Simulation summary

Calculations on Au on a lattice site (Au_Ge) in diamond-cubic Ge in Fd-3m (at the measured lattice, charge 0, spin 1/2, about Cs symmetry, nucleus: Au with 4 Ge at 2.42 to 2.48 Å, part of the defect, 2.48 Å from the atom with the most spin) with HSE (remark: transition-metal guests' couplings missed their lab check; sensitive to the k-mesh; rough, as it's sensitive to the k-mesh; the orbital term is left out, and may be large) yield a principal component of the ¹⁹⁷Au HFC tensor with the smallest absolute value of -3.52 MHz, an A(¹⁹⁷Au) principal value (second largest in magnitude) of -35.8 MHz, a largest-magnitude principal value of the ¹⁹⁷Au hyperfine tensor of -52.6 MHz and a ¹⁹⁷Au isotropic hyperfine coupling from core spin polarization of -5.55 MHz.